First-principles data

When P21/c ZrO2 co-doped with 6.25% La and 3.12% Ge on the cation sublattice, charge-compensated by vacancies on 1.56% of O sites (no applied stress, one SQS realization with cell contents Zr29La2GeO63) is calculated with HSE06 (remark: not checked against measurements), the mean electronic dielectric constant is 4.43.

We ran r²SCAN on HfO2 in the tetragonal P42/nmc phase (epitaxially strained to the (101) plane of the polar phase at +2% biaxial strain, in its own lowest-energy orientation) (remark: not checked against measurements; the tetragonal cell is distorted, and is tetragonal only on average) and found that its mean electronic dielectric constant is 4.68.

We ran LDA on ZrO2 (polar orthorhombic, Pca2_1) co-doped with Gd on 6.25% and Ti on 3.12% of cation sites, with charge-compensating vacancies on 1.56% of the O sublattice (no applied stress, one SQS realization with cell contents Zr29Gd2TiO63) (remark: not checked against measurements) and found that its mean electronic dielectric constant is 5.47.

We ran LDA on polar orthorhombic (Pca21) Hf0.75Zr0.25O2 with Al on 12.5% of the cation sites and compensating vacancies on 3.12% of the O sites (stress-free, one quasi-random Hf21Zr7Al4O62 cell) (remark: not checked against measurements) and found that its mean electronic dielectric constant is 4.98.